First-principles data

r²SCAN gives SrZn2Cl5F in Cm a ⟨ε_∞⟩ of 2.495 and a static refractive index n(0) averaged over directions of 1.579.